Calculations on LaYO3 [P21/m] with GGA-PBEsol (remark: without LO-TO splitting) yield a highest zone-center phonon of 543 cm-1.

With GGA-PBEsol, we obtain for monoclinic HfSn₂PtS₈ [C2/m] (-1.5% equibiaxial strain in (100)) (remark: without LO-TO splitting) a highest zone-center phonon of 333 cm-1.